Computed values

Pb₂Mg₂As₂O₈ClF (space group C2) was studied in DFT-PBEsol, where its computed band gap equals 3.15 eV. TaTe₄Cl (space group C2/c) was studied in r²SCAN+D3(BJ), where its computed band gap equals 0.33 eV. Within DFT (LDA), BiSb₆As (space group R3m) is found to have a computed band gap of 0.00 eV. The (11-20) surface of Nb4B2SnS (space group P-6m2) (8.2 Å film) was studied in hybrid DFT (HSE06), where its computed band gap equals 0.00 eV. Within MS0, BaCu₄P₂ (110) (space group C2/m) (film thickness 7.6 Å) is found to have a computed band gap of 0.00 eV. Ba₃NF₃ (010) (space group P2₁/m) (film thickness 8.0 Å) was studied in hybrid DFT (HSE06), where its computed band gap equals 1.57 eV. Sb₂TaVO₈ (space group Cm) was studied in hybrid DFT (HSE06), where its computed band gap equals 2.20 eV. Within DFT (LDA), TaNbSn (100) (space group I4mm) (film thickness 8.8 Å) is found to have a computed band gap of 0.00 eV.